SrCuBiF in P4/nmm
functional: r2SCAN
density: 7.248 g/cm³
mean distance to the nearest neighbour: 2.591 Å
lattice constant a: 4.071 Å
lattice constant c: 10.48 Å
mean distance from the Bi site to its 4 nearest neighbours: 2.706 Å

AgPd₂Zr in I4/mmm, No. 139
functional: r2SCAN
density: 10.25 g/cm³
mean distance to the nearest neighbour: 2.853 Å
lattice constant a: 4.104 Å
lattice constant c: 7.927 Å
mean distance from the Ag site to its 12 nearest neighbours: 2.869 Å

AuIn₂Zr in P4/mmm, No. 123
functional: r2SCAN
density: 10.45 g/cm³
mean distance to the nearest neighbour: 3.057 Å
lattice constant a: 4.405 Å
lattice constant c: 4.240 Å
mean distance from the Au site to its 12 nearest neighbours: 3.076 Å

BiBr₂I₄InK₂ in P1, No. 1
functional: HSE06
density: 3.915 g/cm³
mean distance to the nearest neighbour: 3.088 Å
lattice constant a: 8.314 Å
lattice constant b: 8.396 Å
lattice constant c: 8.725 Å
mean distance from Br to its 4 nearest neighbours: 3.261 Å